Simulation summary

La2Fe2Si2B (C2/m)
functional: DFT-r2SCAN
plasma frequency: 1.79 eV
root-mean-square Fermi velocity: 2.55 ×10⁵ m/s
figure of merit ρ0λ: 42.9 ×10⁻¹⁶ Ω m²
ωp,min: 1.00 eV
maximum plasma frequency: 2.33 eV
resistivity–mean free path product along the best axis: 26.7 ×10⁻¹⁶ Ω m²

Mg6Rh (Cmcm, #63)
functional: DFT-r2SCAN
plasma frequency: 4.92 eV
root-mean-square Fermi velocity: 6.57 ×10⁵ m/s
figure of merit ρ0λ: 14.4 ×10⁻¹⁶ Ω m²
ωp,min: 4.02 eV
maximum plasma frequency: 5.80 eV
resistivity–mean free path product along the best axis: 11.2 ×10⁻¹⁶ Ω m²

MoNi14Rh (Amm2, #38)
functional: DFT-r2SCAN
plasma frequency: 3.30 eV
root-mean-square Fermi velocity: 2.00 ×10⁵ m/s
figure of merit ρ0λ: 10.8 ×10⁻¹⁶ Ω m²
ωp,min: 2.37 eV
maximum plasma frequency: 3.73 eV
resistivity–mean free path product along the best axis: 8.12 ×10⁻¹⁶ Ω m²

ZrPd15Sn4 (P4/mmm, #123)
functional: DFT-r2SCAN
plasma frequency: 2.24 eV
root-mean-square Fermi velocity: 3.84 ×10⁵ m/s
figure of merit ρ0λ: 39.7 ×10⁻¹⁶ Ω m²
ωp,min: 1.59 eV
maximum plasma frequency: 2.50 eV
resistivity–mean free path product along the best axis: 32.5 ×10⁻¹⁶ Ω m²

Pd2PtAg5 (Immm, #71)
functional: DFT-r2SCAN
plasma frequency: 5.37 eV
root-mean-square Fermi velocity: 6.96 ×10⁵ m/s
figure of merit ρ0λ: 13.1 ×10⁻¹⁶ Ω m²
ωp,min: 4.40 eV
maximum plasma frequency: 6.62 eV
resistivity–mean free path product along the best axis: 8.61 ×10⁻¹⁶ Ω m²

Hf2Ni2Cu (Immm)
functional: DFT-r2SCAN
plasma frequency: 4.25 eV
root-mean-square Fermi velocity: 3.94 ×10⁵ m/s
figure of merit ρ0λ: 11.7 ×10⁻¹⁶ Ω m²
ωp,min: 2.79 eV
maximum plasma frequency: 5.75 eV
resistivity–mean free path product along the best axis: 6.73 ×10⁻¹⁶ Ω m²

SrCo2In9 (P6/mmm, #191)
functional: DFT-r2SCAN
plasma frequency: 3.03 eV
root-mean-square Fermi velocity: 6.32 ×10⁵ m/s
figure of merit ρ0λ: 36.5 ×10⁻¹⁶ Ω m²
ωp,min: 2.84 eV
maximum plasma frequency: 3.38 eV
resistivity–mean free path product along the best axis: 29.4 ×10⁻¹⁶ Ω m²

CaLaAl (P63/mmc, #194)
functional: DFT-r2SCAN
plasma frequency: 0.93 eV
root-mean-square Fermi velocity: 2.58 ×10⁵ m/s
figure of merit ρ0λ: 162 ×10⁻¹⁶ Ω m²
ωp,min: 0.67 eV
maximum plasma frequency: 1.29 eV
resistivity–mean free path product along the best axis: 88.2 ×10⁻¹⁶ Ω m²

Sr4Cu3Ag (Pmm2)
functional: DFT-r2SCAN
plasma frequency: 4.00 eV
root-mean-square Fermi velocity: 5.53 ×10⁵ m/s
figure of merit ρ0λ: 18.8 ×10⁻¹⁶ Ω m²
ωp,min: 2.99 eV
maximum plasma frequency: 4.73 eV
resistivity–mean free path product along the best axis: 14.3 ×10⁻¹⁶ Ω m²

Ti4NbRu (C2/m, #12)
functional: DFT-r2SCAN
plasma frequency: 3.66 eV
root-mean-square Fermi velocity: 2.71 ×10⁵ m/s
figure of merit ρ0λ: 11.0 ×10⁻¹⁶ Ω m²
ωp,min: 2.84 eV
maximum plasma frequency: 4.44 eV
resistivity–mean free path product along the best axis: 7.49 ×10⁻¹⁶ Ω m²

LaIrPdGa2 (P4/nmm, #129)
functional: DFT-r2SCAN
plasma frequency: 4.20 eV
root-mean-square Fermi velocity: 4.11 ×10⁵ m/s
figure of merit ρ0λ: 12.7 ×10⁻¹⁶ Ω m²
ωp,min: 2.34 eV
maximum plasma frequency: 4.87 eV
resistivity–mean free path product along the best axis: 9.52 ×10⁻¹⁶ Ω m²

V11Al (Immm)
functional: DFT-r2SCAN
plasma frequency: 2.86 eV
root-mean-square Fermi velocity: 1.88 ×10⁵ m/s
figure of merit ρ0λ: 12.2 ×10⁻¹⁶ Ω m²
ωp,min: 2.18 eV
maximum plasma frequency: 3.77 eV
resistivity–mean free path product along the best axis: 7.62 ×10⁻¹⁶ Ω m²

PtGa2Al8 (C2/m, #12)
functional: DFT-r2SCAN
plasma frequency: 5.93 eV
root-mean-square Fermi velocity: 9.10 ×10⁵ m/s
figure of merit ρ0λ: 13.6 ×10⁻¹⁶ Ω m²
ωp,min: 4.69 eV
maximum plasma frequency: 6.59 eV
resistivity–mean free path product along the best axis: 11.4 ×10⁻¹⁶ Ω m²

DyCu3Mn4O12 (Im-3, #204)
functional: r2SCAN+U
plasma frequency: 2.04 eV
root-mean-square Fermi velocity: 3.35 ×10⁵ m/s
figure of merit ρ0λ: 41.9 ×10⁻¹⁶ Ω m²
current spin polarisation P: 100 %

Ca2Ag3Al5 (P-4m2, #115)
functional: DFT-r2SCAN
plasma frequency: 5.10 eV
root-mean-square Fermi velocity: 6.99 ×10⁵ m/s
figure of merit ρ0λ: 14.6 ×10⁻¹⁶ Ω m²
ωp,min: 3.92 eV
maximum plasma frequency: 5.60 eV
resistivity–mean free path product along the best axis: 12.8 ×10⁻¹⁶ Ω m²

CrRh4 (I4/m)
functional: DFT-r2SCAN
plasma frequency: 6.46 eV
root-mean-square Fermi velocity: 5.00 ×10⁵ m/s
figure of merit ρ0λ: 6.42 ×10⁻¹⁶ Ω m²
ωp,min: 6.39 eV
maximum plasma frequency: 6.60 eV
resistivity–mean free path product along the best axis: 6.23 ×10⁻¹⁶ Ω m²

La2ScSi2 (Immm, #71)
functional: DFT-r2SCAN
plasma frequency: 1.74 eV
root-mean-square Fermi velocity: 2.48 ×10⁵ m/s
figure of merit ρ0λ: 46.2 ×10⁻¹⁶ Ω m²
ωp,min: 1.22 eV
maximum plasma frequency: 2.34 eV
resistivity–mean free path product along the best axis: 30.9 ×10⁻¹⁶ Ω m²

B2 ScAl (Pm-3m, #221)
functional: DFT-r2SCAN
plasma frequency: 3.67 eV
root-mean-square Fermi velocity: 5.25 ×10⁵ m/s
figure of merit ρ0λ: 19.6 ×10⁻¹⁶ Ω m²

RuRhPt2 (I-4m2)
functional: DFT-r2SCAN
plasma frequency: 6.85 eV
root-mean-square Fermi velocity: 4.99 ×10⁵ m/s
figure of merit ρ0λ: 5.68 ×10⁻¹⁶ Ω m²
ωp,min: 5.25 eV
maximum plasma frequency: 7.53 eV
resistivity–mean free path product along the best axis: 4.91 ×10⁻¹⁶ Ω m²

Zr2IrPdCu2Al2 (P-4m2, #115)
functional: DFT-r2SCAN
plasma frequency: 3.55 eV
root-mean-square Fermi velocity: 3.92 ×10⁵ m/s
figure of merit ρ0λ: 15.6 ×10⁻¹⁶ Ω m²
ωp,min: 3.52 eV
maximum plasma frequency: 3.61 eV
resistivity–mean free path product along the best axis: 15.4 ×10⁻¹⁶ Ω m²

MnPt8Al2 (C2/m, #12)
functional: DFT-r2SCAN
plasma frequency: 2.76 eV
root-mean-square Fermi velocity: 2.56 ×10⁵ m/s
figure of merit ρ0λ: 19.0 ×10⁻¹⁶ Ω m²
ωp,min: 2.42 eV
maximum plasma frequency: 3.07 eV
resistivity–mean free path product along the best axis: 16.2 ×10⁻¹⁶ Ω m²

YPdP (P63/mmc, #194)
functional: DFT-r2SCAN
plasma frequency: 2.96 eV
root-mean-square Fermi velocity: 4.83 ×10⁵ m/s
figure of merit ρ0λ: 31.3 ×10⁻¹⁶ Ω m²
ωp,min: 2.69 eV
maximum plasma frequency: 3.08 eV
resistivity–mean free path product along the best axis: 26.0 ×10⁻¹⁶ Ω m²

La2NiSi3 (P6/mmm, #191)
functional: DFT-r2SCAN
plasma frequency: 2.86 eV
root-mean-square Fermi velocity: 3.49 ×10⁵ m/s
figure of merit ρ0λ: 21.9 ×10⁻¹⁶ Ω m²
ωp,min: 2.70 eV
maximum plasma frequency: 2.93 eV
resistivity–mean free path product along the best axis: 21.6 ×10⁻¹⁶ Ω m²

Ta15W (Pm-3m)
functional: DFT-r2SCAN
plasma frequency: 7.85 eV
root-mean-square Fermi velocity: 6.03 ×10⁵ m/s
figure of merit ρ0λ: 5.05 ×10⁻¹⁶ Ω m²

PdInGe (F-43m, #216)
functional: DFT-r2SCAN
plasma frequency: 6.97 eV
root-mean-square Fermi velocity: 10.7 ×10⁵ m/s
figure of merit ρ0λ: 11.4 ×10⁻¹⁶ Ω m²

La3Zn2In2 (C2/m, #12)
functional: DFT-r2SCAN
plasma frequency: 2.77 eV
root-mean-square Fermi velocity: 3.13 ×10⁵ m/s
figure of merit ρ0λ: 22.0 ×10⁻¹⁶ Ω m²
ωp,min: 2.14 eV
maximum plasma frequency: 3.55 eV
resistivity–mean free path product along the best axis: 14.8 ×10⁻¹⁶ Ω m²

La7Pt3 (P63mc, #186)
functional: DFT-r2SCAN
plasma frequency: 1.76 eV
root-mean-square Fermi velocity: 2.01 ×10⁵ m/s
figure of merit ρ0λ: 34.4 ×10⁻¹⁶ Ω m²
ωp,min: 1.62 eV
maximum plasma frequency: 2.02 eV
resistivity–mean free path product along the best axis: 26.9 ×10⁻¹⁶ Ω m²

Cu2AuZn (Pmm2, #25)
functional: DFT-r2SCAN
plasma frequency: 8.32 eV
root-mean-square Fermi velocity: 11.4 ×10⁵ m/s
figure of merit ρ0λ: 8.30 ×10⁻¹⁶ Ω m²
ωp,min: 8.27 eV
maximum plasma frequency: 8.38 eV
resistivity–mean free path product along the best axis: 7.95 ×10⁻¹⁶ Ω m²

Y2Pt4CuSi3 (P-4m2, #115)
functional: DFT-r2SCAN
plasma frequency: 4.40 eV
root-mean-square Fermi velocity: 5.49 ×10⁵ m/s
figure of merit ρ0λ: 14.7 ×10⁻¹⁶ Ω m²
ωp,min: 2.98 eV
maximum plasma frequency: 4.96 eV
resistivity–mean free path product along the best axis: 11.4 ×10⁻¹⁶ Ω m²

TaNb14Ga (P4/mmm, #123)
functional: DFT-r2SCAN
plasma frequency: 5.38 eV
root-mean-square Fermi velocity: 3.95 ×10⁵ m/s
figure of merit ρ0λ: 7.19 ×10⁻¹⁶ Ω m²
ωp,min: 5.35 eV
maximum plasma frequency: 5.43 eV
resistivity–mean free path product along the best axis: 6.99 ×10⁻¹⁶ Ω m²

ZnInGa6 (P4/mmm, #123)
functional: DFT-r2SCAN
plasma frequency: 10.11 eV
root-mean-square Fermi velocity: 14.1 ×10⁵ m/s
figure of merit ρ0λ: 7.25 ×10⁻¹⁶ Ω m²
ωp,min: 9.63 eV
maximum plasma frequency: 10.34 eV
resistivity–mean free path product along the best axis: 6.91 ×10⁻¹⁶ Ω m²

SrPdSnSi2 (I4mm, #107)
functional: DFT-r2SCAN
plasma frequency: 5.25 eV
root-mean-square Fermi velocity: 8.27 ×10⁵ m/s
figure of merit ρ0λ: 15.6 ×10⁻¹⁶ Ω m²
ωp,min: 4.06 eV
maximum plasma frequency: 5.75 eV
resistivity–mean free path product along the best axis: 13.4 ×10⁻¹⁶ Ω m²